4H-SiC, substitutional B on the C site (B(C)), 4H polytype, charge +1, spin 1, on the quasi-cubic site of C, about Cs symmetry, nucleus: C with 4 Si at 1.88 to 1.90 Å, 3.09 Å from the atom with the most spin, mean of 4 alike by DFT-HSE06 (remark: the ground state is unsure) → ¹³C hyperfine A-tensor eigenvalue closest to zero 0.53 MHz, intermediate-magnitude principal value of the ¹³C hyperfine tensor 2.29 MHz, ¹³C hyperfine principal value A_zz (largest in magnitude) 12.4 MHz, core-polarization contribution to the ¹³C isotropic hyperfine coupling constant -4.85 MHz